{"formula": "O vacancy with added H and F near the interface of nitrided SiO2 on the polar faces of 4H-SiC", "case": "Si-face (0001) 4H-SiC/nitrided a-SiO2 interface 1, 0.9 Å on the SiO2 side", "xc": "HSE06", "remark": "one site in one model; this method missed its lab check", "(+2/0) charge transition level above the VBM of 4H-SiC [eV]": 0.61}